Computed values

According to VASP (PBEsol with hybrid band edges), GaAs:Mg ([Mg] = 10^17.55 cm⁻³, growth temperature 700 °C, anion share 0.5) has a log10 of the holes per cm³ of 17.51, an acceptor level of 0.0203 eV, a log10 of the compensating charge per cm³ of 13.39 and a supersaturation of -0.296 eV.

At the r2SCAN+rVV10 level, SrAuIn (space group Pnma) shows an energy of formation of -0.73 eV/atom.